| compound | symmetry | theory | cohesion energy [eV/atom] |
|---|---|---|---|
| Cs1 In1 Te1 | P3m1 | AFQMC | 2.632 |
| Li5AuO4 | C2/m | AFQMC | 3.930 |